Task: estimate the r2SCAN on r2SCAN+rVV10 geometries result for a slab model of the monoclinic ZrO₂ (001) surface (P21/c, free-standing, 6 cation layers) (2×1, no adsorbates, 2 Gd_Zr + 1 V_O / 54 Å², dopants in the outermost cation layer) (remark: the same calculation in r2SCAN+rVV10 missed its lab check; includes the doped film's leaving its phase with the dopants in the middle).
Answer: segregation energy from the film's middle (negative if favorable) -0.241 eV per Gd